Task: estimate the HSEsol result for SnRhSr [No. 129].
Answer: calculated band gap Eg 0.00 eV

Q: What does HSE06 give for Ir4La8Ba [No. 12]?
A: The DOS near EF (about ±0.4 eV) is 0.723 states/eV per atom.